| Crystal | Space group | Case | Theory | Remark | Result |
|---|---|---|---|---|---|
| HfO2 | - | Cu migration by the interstitial mechanism, polar orthorhombic, charge +2, unpaired electrons: 1 | HSE06 | this method missed its lab check | diffusion barrier along [0 0 1] 2.00 eV |
| aluminum arsenide (AlAs) | - | carbon interstitial migration, charge state 0, unpaired electrons: 2 | RPA+ on r2SCAN's orbitals | The search reached its limit of time before it had tried every likely hop, so a lower path is likelier than usual; If the spin changes on the way, to 0 unpaired electrons, the barrier in r2SCAN could be as low as 0.93 eV; If the spin changes on the way, to 0 unpaired electrons, the barrier in HSE06 could be as low as 0.80 eV | activation energy for 3D migration 1.49 eV |
| bixbyite scandium oxide | - | tin–vacancy pair moving on the scandium sublattice, charge state -2 | HSE06 | - | migration barrier for 3D diffusion 2.84 eV; peak energy of the highest guest-atom jump 2.84 eV |
| Sc2SbS | Pnma, orthorhombic | sulfur interstitial migration, path: the easiest | r2SCAN on a learned potential's paths | - | migration energy ΔE_m 0.90 eV |
| bulk 2H-tungsten diselenide | - | cobalt interstitial migration, charge state 0, unpaired electrons: 1 | RPA+ on r2SCAN's orbitals | At the lowest form or the saddle a carrier is only weakly bound, and spreads over much of the supercell; this method missed its lab check | activation energy for migration in the (0 0 1) plane 0.94 eV |
| 4H-silicon carbide | - | nitrogen–vacancy pair moving on the silicon sublattice, charge state -2, unpaired electrons: 1 | RPA+ on HSE06's orbitals | The program warned of gap_may_close and lost_moment; this method missed its lab check | activation energy for migration in the (0 0 1) plane 6.19 eV |
| gallium phosphide (GaP) | - | sulfur–vacancy pair moving on the phosphorus sublattice, charge state -2 | RPA+ on HSE06's orbitals | this method missed its lab check | activation energy for 3D migration 2.99 eV |
| gallium nitride (GaN) | - | silicon interstitial migration, charge state +4 | RPA+ on r2SCAN's orbitals | In r2SCAN another form that isn't compact lies up to 0.1 eV below the one that the barrier counts from; this method missed its lab check | activation energy for migration in the (0 0 1) plane 2.02 eV |
| LaAlO3 | R-3c | Ru migration by the interstitial mechanism, rhombohedral, charge +1, unpaired electrons: 1 | HSE06 | - | migration barrier for 3D diffusion 2.34 eV |
| gallium antimonide (GaSb) | - | fluorine interstitial migration, charge state -1 | r2SCAN | not checked against measurements | activation energy for 3D migration 0.68 eV |
| zinc-blende boron nitride | - | germanium interstitial migration, charge state +2 | r2SCAN | this method missed its lab check | activation energy for 3D migration 4.93 eV |
| α-quartz germanium dioxide | - | tantalum interstitial migration, charge state +5 | HSE06 | r2SCAN's barrier changed by +0.38 eV from the smaller supercell to the larger, so it may not be converged in the cell's size | migration barrier for 3D diffusion 1.96 eV |
| L12 FeNi3 | Pm-3m, cubic | nickel interstitial migration, path: the easiest | r2SCAN on a learned potential's paths | - | migration energy ΔE_m 0.27 eV |
| fluorite-type cobalt disilicide | - | carbon interstitial migration | r2SCAN | The final single points moved r2SCAN's barrier by -0.31 eV, so it depends on the k-points, or on which electronic state a run finds; In r2SCAN a form with the displaced host atom further from the guest, or the host further rearranged, lies up to 0.5 eV below the lowest compact form | energy barrier for migration in at least the [0 1 1] direction 1.12 eV |
| ordered zinc-blende In0.5Ga0.5As | - | gold interstitial migration, charge state +1 | RPA+ on r2SCAN's orbitals | - | activation energy for migration in the (0 0 1) plane 0.43 eV |
| bixbyite indium oxide | - | zinc–vacancy pair moving on the indium sublattice, charge state -4 | HSE06 | The guest and the vacancy have formal charges of one sign, so they may repel, and be kept together only by the definition | migration barrier for 3D diffusion 1.94 eV; peak energy of the highest guest-atom jump 1.45 eV |
| silicon (Si) | - | fluorine interstitial migration, charge state -1 | HSE06 | - | migration barrier for 3D diffusion 0.62 eV |
| K2CuAs | Cmcm | Cu migration by the vacancy mechanism, charge: 1, path: the easiest | HSE06 on a learned potential's paths | - | migration energy ΔE_m 1.13 eV |
| perovskite bismuth indate | Pna21, orthorhombic | oxygen diffusion via vacancies, ion charge: -2, path: the easiest | r2SCAN on a learned potential's paths | - | migration energy ΔE_m 0.52 eV |
| ZnSe | - | B migration by the interstitial mechanism, zinc-blende, charge +1 | RPA+ on r2SCAN's orbitals | this method missed its lab check | activation energy for 3D migration 0.59 eV |
| β-barium orthotitanate | - | barium diffusion via vacancies, ion charge: 2, path: the easiest | r2SCAN on a learned potential's paths | - | migration energy ΔE_m 1.62 eV |
| SiO2 | - | Zn migration by the interstitial mechanism, α-quartz, charge +2 | RPA+ on HSE06's orbitals | this method missed its lab check | diffusion barrier along [0 0 1] 0.12 eV |
| Ho2SiO5 | P21/c | Ho migration by the vacancy mechanism, charge: 3, path: the easiest | HSE06 on a learned potential's paths | - | migration energy ΔE_m 2.37 eV |
| SiGe | - | V migration by the interstitial mechanism, ordered zinc-blende, charge 0, unpaired electrons: 1 | r2SCAN | If the spin changes on the way, to 5 unpaired electrons, the barrier in r2SCAN could be as low as 0.89 eV; If the spin changes on the way, to 5 unpaired electrons, the barrier in HSE06 could be as low as 0.68 eV; If the spin changes on the way, to 3 unpaired electrons, the barrier in r2SCAN could be as low as 1.07 eV; If the spin changes on the way, to 3 unpaired electrons, the barrier in HSE06 could be as low as 0.86 eV | activation energy for 3D migration 1.38 eV |
| BeO | P63mc | Sb migration by the interstitial mechanism, wurtzite, charge +3 | r2SCAN | In r2SCAN a form with the displaced host atom further from the guest, or the host further rearranged, lies up to 0.1 eV below the lowest compact form | migration barrier for 3D diffusion 2.21 eV |
| hexagonal lanthanum oxide | - | gold interstitial migration, charge state +1 | RPA+ on r2SCAN's orbitals | this method missed its lab check | activation energy for migration in the (0 0 1) plane 0.29 eV |
| Y7Rh3 | P63mc, hexagonal | yttrium diffusion via vacancies, path: the easiest | r2SCAN on a learned potential's paths | - | migration energy ΔE_m 0.41 eV |
| rock-salt titanium carbide | - | boron interstitial migration | r2SCAN | - | migration barrier for 3D diffusion 1.34 eV |
| bulk 2H-molybdenum disulfide | - | chlorine interstitial migration, charge state -1 | RPA+ on r2SCAN's orbitals | r2SCAN's barrier changed by -0.26 eV from the smaller supercell to the larger, so it may not be converged in the cell's size; r2SCAN's gap at that k-point is only 0.27 eV in one structure, and the RPA is unsure at small gaps; this method missed its lab check | activation energy for migration in the (0 0 1) plane 1.23 eV |
| HfZrO4 | - | He migration by the interstitial mechanism, ordered ferroelectric, charge 0 | RPA+ on HSE06's orbitals | this method missed its lab check | activation energy for migration in the (0 1 0) plane 1.44 eV |
| zinc-blende aluminum phosphide | F-43m, cubic | aluminum interstitial migration, ion charge: 3, path: the easiest | r2SCAN on a learned potential's paths | - | migration energy ΔE_m 1.38 eV |
| monoclinic zirconia | - | argon interstitial migration, charge state 0 | RPA+ on HSE06's orbitals | this method missed its lab check | activation energy for migration in the (1 0 0) plane 2.47 eV |